When Ni3Sn2Bi2 (C2/m) is calculated with vdW-DF, the density of electronic states g(E) within roughly 0.2 eV on either side of the Fermi level is 0.471 states/eV per atom.
We ran optB88-vdW on the (001) surface of Sn4Ge3 (C2/m) (12.3 Å film) and found that its density of electronic states g(E) within roughly 0.2 eV on either side of the Fermi level is 0.422 states/eV per atom.
We ran r2SCAN on the (10-11) TiCo6Ge6 surface (P6/mmm) (11.4-Å-thick slab) and found that its density of electronic states g(E) within roughly 0.2 eV on either side of the Fermi level is 0.650 states/eV per atom.
When the (11-20) Ti3AlN4 surface (P3m1) (6.4-Å-thick slab) is calculated with r2SCAN, the density of electronic states g(E) within roughly 0.2 eV on either side of the Fermi level is 0.336 states/eV per atom.
When the (001) FeMoSi2 surface (P2_1) (4.7-Å-thick slab) is calculated with PBEsol, the density of electronic states g(E) within roughly 0.2 eV on either side of the Fermi level is 0.907 states/eV per atom, the spin polarization ratio near the Fermi energy is -31.95 % and the max. atomic spin moment ms is 1.786 μ_B.
When the (010) WMoGeSi3 surface (Amm2) (6.8-Å-thick slab) is calculated with PW91, the density of electronic states g(E) within roughly 0.2 eV on either side of the Fermi level is 0.663 states/eV per atom.
We ran PBEsol on the (100) LuOs2Si2 surface (I4/mmm) (6.2-Å-thick slab) and found that its density of electronic states g(E) within roughly 0.2 eV on either side of the Fermi level is 0.767 states/eV per atom.
When the (111) surface of NaTl-type LiCd (Fd-3m) (3.9 Å film) is calculated with PBE, the density of electronic states g(E) within roughly 0.2 eV on either side of the Fermi level is 0.520 states/eV per atom.
When the (110) Ni2CuZn surface (Fm-3m) (6.1-Å-thick slab) is calculated with PBE (remark: doubtful), the density of electronic states g(E) within roughly 0.2 eV on either side of the Fermi level is 0.717 states/eV per atom.
When the (10-10) surface of La2Sn (P63/mmc) (9.8 Å film) is calculated with PBE, the density of electronic states g(E) within roughly 0.2 eV on either side of the Fermi level is 1.233 states/eV per atom.
We ran PBE on the (10-10) surface of PdNi2 (P-3m1) (6.9 Å film) (remark: doubtful) and found that its density of electronic states g(E) within roughly 0.2 eV on either side of the Fermi level is 1.659 states/eV per atom and its max. atomic spin moment ms is 0.841 μ_B.
We ran r2SCAN on the (100) WMoSi4 surface (Cmmm) (9.1-Å-thick slab) and found that its density of electronic states g(E) within roughly 0.2 eV on either side of the Fermi level is 0.426 states/eV per atom.
We ran PBE+D3(BJ) on a sheet of 1T-TiSe2 (P-3m1) (3 layers) and found that its density of electronic states g(E) within roughly 0.2 eV on either side of the Fermi level is 0.292 states/eV per atom.
We ran PBE on the (100) BaNiS2 surface (P4/nmm) (6.5-Å-thick slab) (remark: doubtful) and found that its density of electronic states g(E) within roughly 0.2 eV on either side of the Fermi level is 0.800 states/eV per atom.
When the (11-20) HfZrTi2N4 surface (R-3m) (6.3-Å-thick slab) is calculated with PBE, the density of electronic states g(E) within roughly 0.2 eV on either side of the Fermi level is 0.562 states/eV per atom.
When the (110) W3Mo2 surface (I4/mmm) (4.4-Å-thick slab) is calculated with PBEsol (remark: doubtful), the density of electronic states g(E) within roughly 0.2 eV on either side of the Fermi level is 0.969 states/eV per atom.
We ran LDA on the (111) surface of Pd (Fm-3m) (20.1 Å film) and found that its density of electronic states g(E) within roughly 0.2 eV on either side of the Fermi level is 2.168 states/eV per atom.
When an isolated sheet of HfSTe (P3m1) (2L) is calculated with rev-vdW-DF2, the density of electronic states g(E) within roughly 0.2 eV on either side of the Fermi level is 0.133 states/eV per atom.
When a (110) film of NaYAgIn (about 8 Å thick, with Tl for the outermost In) is calculated with r2SCAN, the density of electronic states g(E) within roughly 0.2 eV on either side of the Fermi level is 0.723 states/eV per atom.
We ran PBE on the (100) Ni2GeSi surface (P2_1) (14.0-Å-thick slab) and found that its density of electronic states g(E) within roughly 0.2 eV on either side of the Fermi level is 0.425 states/eV per atom.
We ran PBE+D3(BJ) on TaAsBr (R3m) and found that its density of electronic states g(E) within roughly 0.2 eV on either side of the Fermi level is 0.963 states/eV per atom and its mean Fermi speed is 2.088 10⁵ m/s.
We ran PBE on the (100) VNbO4 surface (Imm2) (6.0-Å-thick slab) and found that its density of electronic states g(E) within roughly 0.2 eV on either side of the Fermi level is 0.324 states/eV per atom, its spin polarization ratio near the Fermi energy is 98.09 % and its max. atomic spin moment ms is 1.599 μ_B.
We ran PBEsol on the (010) PdNiGe2 surface (P2_1/m) (5.3-Å-thick slab) and found that its density of electronic states g(E) within roughly 0.2 eV on either side of the Fermi level is 0.436 states/eV per atom.
When the (110) VAl surface (P4/mmm) (11.3-Å-thick slab) is calculated with PBE, the density of electronic states g(E) within roughly 0.2 eV on either side of the Fermi level is 0.719 states/eV per atom.
When the (110) surface of CrMnTe2 (P4/mmm) (8.6 Å film) is calculated with LDA, the density of electronic states g(E) within roughly 0.2 eV on either side of the Fermi level is 0.555 states/eV per atom, the spin polarization ratio near the Fermi energy is 16.87 % and the max. atomic spin moment ms is 4.455 μ_B.
When the (001) surface plane of Ag (silver) (Fm-3m) (6.2-Å-thick slab) is calculated with revPBE, the density of electronic states g(E) within roughly 0.2 eV on either side of the Fermi level is 0.373 states/eV per atom.
We ran PBE on the (11-20) surface of VMoN2 (P-6m2) (4.2 Å film) and found that its density of electronic states g(E) within roughly 0.2 eV on either side of the Fermi level is 0.799 states/eV per atom.
When Si3GeSn2 (P3m1) is calculated with PBE (remark: doubtful), the density of electronic states g(E) within roughly 0.2 eV on either side of the Fermi level is 0.065 states/eV per atom.
We ran PBEsol on the (110) fcc platinum surface (4.2-Å-thick slab) and found that its density of electronic states g(E) within roughly 0.2 eV on either side of the Fermi level is 2.566 states/eV per atom.
We ran PBEsol on rock-salt ScSb (Fm-3m) and found that its density of electronic states g(E) within roughly 0.2 eV on either side of the Fermi level is 0.183 states/eV per atom and its mean Fermi speed is 7.055 10⁵ m/s.
We ran LDA on a (0001) thin film of Pb3Sn (t ≈ 11 Å, outermost Pb atoms replaced with Ge) and found that its density of electronic states g(E) within roughly 0.2 eV on either side of the Fermi level is 0.520 states/eV per atom.
We ran PBE on Ba2PtAuAs2 (P-6m2) (remark: doubtful) and found that its density of electronic states g(E) within roughly 0.2 eV on either side of the Fermi level is 0.356 states/eV per atom.